AgAlGeO4 [I-4, tetragonal], I-4-ordered, unlike-pair fraction 33% by PBEsol -> volume 14.2 Å³/atom